Computed values

Crystal & Symmetry & Theory & abs. cross section per particle volume (small sphere in water, 400–700 nm) [μm²/μm³] & abs. cross section per particle volume (small sphere in water, 700–1350 nm) [μm²/μm³] \\
\hline
MgHfIrCu & F-43m, no. 216 & DFT-r2SCAN & 17 & 7.2 \\